Simulation summary

Within PBEsol on HSE06 geometries, interstitial Hf in m-HfO2 (charge +3, spin 1/2, about C1 symmetry, nucleus: Hf with 7 O at 2.02 to 2.38 Å and 1 Hf at 2.56 Å, part of the defect and with the most spin) is found to have a spin-up minus spin-down electron count in the atom's Voronoi cell of 0.315 electrons.

H2 adsorbed on hydroxylated monoclinic ZrO2(-111), with 4.5 bridging OH per nm², carrying the product of O-H* + RuCp2 → O-Ru(C5H5)* + CpH (1.33 nm² cell) was studied in rev-vdW-DF2//r²SCAN+rVV10 (remark: not checked against measurements; the precursor's own reaction is doubtful), where its molecular adsorption energy (negative if bound) equals -0.05 eV.

Within PBEsol + Landauer transport, Cu substituting for Al at the asymmetric 31° grain boundary (-5 -3 4)/(-3 2 1) in θ-CuAl2 (lowest-energy candidate structure, antisites per unit area: 1.81 nm⁻²) (remark: the same calculation in r2SCAN missed its lab check on pure metals' clean boundaries) is found to have a resistance-area product of 0.985 fΩ m², a mean electron reflection probability for incidence from the (-5 -3 4) grain of 49.9 %, a mean electron reflection probability for incidence from the (-3 2 1) grain of 48.3 % and a G/A (Landauer) of 0.4985 ×10¹⁵ S/m².

Within transition-state theory on HSE06-D3(BJ)//r²SCAN+rVV10, the etch step (*O)3SnF + HF(g) → (*O)2SnF2···*OH (HF adding across the Sn-O back bond; Sn in place of the reacting Si atom) on α-cristobalite SiO2(101) surface with 4.9 single silanols/nm² (cell area 1.63 nm²) (remark: r2SCAN+rVV10 missed its lab check on barriers) is found to have a log10(r/s⁻¹) for barrier crossing per vacant site from the gas at 1 Torr and 250 °C of 4.5 and a log10(r/s⁻¹) for barrier crossing per vacant site from the gas at 1 Torr and 600 °C of 3.6.